First-principles data

Task: estimate the WC result for GaHf$_2$C in R$\bar{3}$m, No. 166 (ε_[11$\bar{2}$0] = +1.5%, uniaxial).
Answer: electronic density of states near the Fermi level (within about 0.2 eV) 0.291 states/eV per atom and mean magnitude of the group velocity on the Fermi surface 6.208 10⁵ m/s

Q: What does LDA give for Co$_3$ZrB in Pm$\bar{3}$m, No. 221 (remark: doubtful: the average over energy may be far from the value at the Fermi level itself, and can even change the other way)?
A: The electronic density of states near the Fermi level (within about 0.2 eV) is 0.187 states/eV per atom.